First-principles data

Compound & System & Method & Remark & Theoretical gap of the cell at Γ (before the molecule comes) [eV] & Theoretical gap of the cell at Γ (with the molecule beside it, before it reacts) [eV] & Theoretical gap of the cell at Γ (at the transition state) [eV] & Theoretical gap of the cell at Γ (in the product) [eV] \\
\hline
amorphous SiO2 & reaction Si-O + H2S → Si-SH + H-O of one molecule with one Si-O bond, at one 1.62 Å bond picked as typical, with the attacked Si bonded to 4 O, and the leaving O to 2 Si at an angle of 128° to the bond & PBE0-D3(BJ) on r2SCAN+rVV10 geometries & a learned potential made the glass & 8.25 & 6.12 & 6.74 & 6.50 \\